the reaction Ti(CH3CH(CH2)CH3)F3* + H* → TiF3* + CH3CH(CH3)CH3* on Al-terminated Al3Ti(110) by r2SCAN+rVV10//rev-vdW-DF2 (remark: the same calculation in rev-vdW-DF2 missed its lab check) -> activation barrier from the separately adsorbed reactants 0.77 eV
first transition state for cleavage of the Si-N bond in the silicon nitride cluster model Si(NH2)2F-N(SiH3)2 by aqueous OH⁻, 3 further explicit waters, etchant at 1 mol/L, associative path; at this point: Si-O forms and H transfer by ωB97M-V/SMD//B3LYP-D4 -> Si-N Wiberg bond order (bond to the leaving group) 0.70, intrinsic atomic orbital charge on the central Si 1.81 e, intrinsic atomic orbital charge on the leaving N -1.34 e, Si-O Wiberg bond order (forming bond) 0.15
aluminum nitride (AlN), defect pair of Al-site B and a H interstitial, charge +1, Cs symmetry, local vibrational mode: the highest of 3, mainly a stretch of N-H by DFT-r2SCAN -> share of the mode's kinetic energy (on the defect's H) 0.94, share of the mode's kinetic energy (on an N 1.01 Å from the defect's H) 0.06, angle of the motion from the c axis (for the defect's H) 74 degrees
N at the coincidence interface of Ru(0001) with two sheets of graphene, one solute atom per 0.82 nm², matched at 13:16 surface cells, rotated by 13.9°, graphene strained by -1% and -1% by RPBE+D4 (remark: the same calculation in r2SCAN missed its lab check; an idealized interface, with no sites tried inside the graphene) -> Rice-Wang change in the work of separation per solute atom (negative if embrittling) (solute on the graphene fracture surface) 4.70 eV
amorphous SiO2 film surface with an areal OH density of 4.1/nm², bis(diethylamino)silane adsorbed on a full inhibitor layer of (dimethylamino)trimethylsilane (bound by SiMe3(NMe2) + H* → SiC3H9* + C2H7N; 2.8 per nm²), less one molecule per cell,, 1.45 nm² surface unit cell by optB88-vdW//r2SCAN+rVV10 (remark: not checked against measurements; one patch of a glass that a learned potential made; the slab has a lower form) -> molecular adsorption energy (negative if bound) -1.01 eV
an interstitial O2 molecule in amorphous In-Ga-Zn oxide (In:Ga:Zn = 2:3:1), at a site beside a void where it rests at charge 0 as a triplet O2 molecule, with O bonded to no metal, and O bonded to no metal by DFT-HSE06 (remark: a learned potential made the glass; not checked against measurements, and a related check on crystals missed; one site in one model) -> transition level below conduction band (0/-2) 0.63 eV, transition level below conduction band (0/-1) 0.60 eV, transition level below conduction band (-1/-2) 0.66 eV
CH2C(CH2)NH2 adsorbed on Si-terminated CoSi2(111) by r2SCAN+rVV10//rev-vdW-DF2 (remark: the same calculation in rev-vdW-DF2 missed its lab check) -> formation energy (against CH4(g), NH3(g) and H2(g)) 2.44 eV
InGaZnO4 in a low-density amorphous state at 5.24 g/cm³, O atom (bonded to 1 In, 1 Ga and 2 Zn; to 1 Ga and 2 Zn without the defect; 2.15 Å from the defect) at an O vacancy (charge 0; the missing O was bonded to 2 Ga and 1 Zn; nearest metals Ga at 1.5 Å, Ga at 1.6 Å, Zn at 1.9 Å, Zn at 3.1 Å and Ga at 3.7 Å) by LAK on r2SCAN geometries (remark: such values missed their lab check; a learned potential made the glass) -> quadrupole coupling C_Q of ¹⁷O 3.00 MHz
a single Mo adatom on Ir(111) under 3% of biaxial tension by r2SCAN+rVV10 (remark: the program warned about an electronic state) -> energy in the hcp hollow less that in the fcc hollow -0.213 eV
near-interfacial H_i defect in an a-Al2O3/a-In3GaZn2O8 stack, 0.2 Å from interface 2 in a-Al2O3, bonded to 1 O for q = +1 and to 1 Ga for q = -1 by DFT-HSE06 (remark: one site in one model; a metastable level; the H stays a proton, with its electrons on the stack's own atoms; this method missed its lab check; includes rebonding) -> vertical level above valence band of amorphous In3GaZn2O8 (charge -1 to 0) 0.04 eV, relaxation energy after the vertical transition (charge -1 to 0) 2.22 eV, mass-weighted displacement ΔQ between the charge states (0/-1) 4.2 amu^½ Å
BBB_ads on rhodium (211) by rev-vdW-DF2 (remark: the surface itself rearranges; some starts fell apart, so it may be short-lived) -> shortest bond from adsorbate B to surface Rh 2.01 Å, B-B bond length within the adsorbate 1.79 Å
a-InGaZnO (In:Ga:Zn = 1:4:1), O atom (bonded to 1 In, 1 Ga and 2 Zn at 1.84 to 2.14 Å), defect-free quenched configuration #2 by HSE06 on r2SCAN geometries (remark: such values missed their lab check; a learned potential made the glass) -> quadrupole coupling C_Q of ¹⁷O 3.25 MHz
polar orthorhombic Hf0.5Zr0.5O2(001) thin film (space group Pca2_1) with silicon-terminated CoSi2(001) top and bottom electrodes shorted together, 8 cation planes thick, ordered alloy, fluorite-type CoSi2 strained to fit the film, abrupt single-domain model, polarization counted from cubic fluorite, with 1 O removed for each outermost cation at its top interface, polarized toward the top interface by PBEsol with a finer k-mesh on r2SCAN+rVV10 geometries (remark: not checked against measurements; the electrode is strained by up to 5.1%; includes any change in the interface's reconstruction) -> energy change from the stoichiometric interface (relative to O2 at 0 K, uncorrected) 4.42 eV per O removed
single Co_ad on bare, dimerized Ge(100) (buckled, p(2×2)), reactive adsorption included by rev-vdW-DF2 (remark: the same calculation in r2SCAN+rVV10 missed its lab check; an atom lies within the surface; it reacts with the surface, and a lower structure may well be missing) -> binding energy against the free atom (positive if bound) 4.17 eV
planar-constrained hexagonal h-Ga0.75Sc0.25N with 4.17% of the cations replaced by In, zero stress, one Ga34Sc12In2N48 special quasirandom structure (SQS) by r2SCAN+rVV10 -> effective coordination number of N 4.0, mean bond length of N 2.022 Å
indium zinc oxide (amorphous, 1 In per 3 Zn), O atom (bonded to 1 In and 3 Zn; 3.19 Å from the defect) at an O vacancy holding two H (charge +2; as one H on metal and a hydroxyl; the missing O was bonded to 1 In and 3 Zn; nearest metals Zn at 1.9 Å, Zn at 1.9 Å, In at 2.4 Å, Zn at 2.5 Å and Zn at 3.0 Å) by DFT-r2SCAN (remark: not checked against measurements; a learned potential made the glass; without the cell's charged background, about 0.2 eV higher per unit of positive charge; with the core hole its sign may differ) -> initial-state O 1s binding-energy shift (relative to its element's mean in the defect-free film) 0.55 eV, initial-state O 1s binding-energy shift (relative to the same atom without the defect) 0.44 eV